First-principles data

SrCaTi4O10 (P1) by HSE06 => calculated band gap 4.65 eV
AgNi2Sn (Ama2), at 8 GPa by TM => calculated band gap 0.00 eV
Au2Mg2Pb2Sr (R-3m), on the lattice of SrMg2Au2Sn2 by rMS-RPBEl => calculated band gap 0.00 eV
H16O4P2Sn6 (P-1) by HSE06+D3(BJ) => calculated band gap 2.96 eV
GaInP2 (P3m1) by HSE06 => calculated band gap 1.46 eV [observed: Ga0.5In0.5P (alloy, F-43m): band gap = 1.9 eV (298 K, direct, random alloy (disordered Ga/In))]
Al8Ni3Rh3Ru2 (P4/mmm), +1% biaxial strain in the (001) plane, other dimensions held by HSE06 => calculated band gap 0.00 eV
Al2As2NSb (Imm2) by LAK => calculated band gap 0.00 eV
AlSnTe3 (P-31m) by PBEsol+D3 => calculated band gap 0.39 eV
AsSc4Se3 (Cmmm) by r2SCAN => calculated band gap 0.00 eV
BI3 (P6_3/m), at 2 GPa by HSE06+D3 => calculated band gap 3.39 eV
Ir3Te4 (R-3m) by OFR2 => calculated band gap 0.00 eV
Ga2STe (P-6m2), P3m1 order with 0% unlike pairs by rev-vdW-DF2 (remark: doubtful: a label or description may not fit the structure that was computed) => calculated band gap 0.46 eV